Computed values

4H-SiC (P63mc), B on Si's site next to B on Si's site, 4H polytype, charge -1, spin 1/2, on the hexagonal site of Si and the hexagonal site of Si, about C1 symmetry, nucleus: C with 4 Si at 1.88 to 1.89 Å, 2.96 Å from the atom with the most spin
functional: r²SCAN on HSE06 geometries
remark: in a test radical the isotropic part was over 25% off the all-electron value
carbon-13 contact hyperfine coupling: 16.1 MHz
axial component b of the carbon-13 hyperfine tensor (A∥ = a + 2b): 4.10 MHz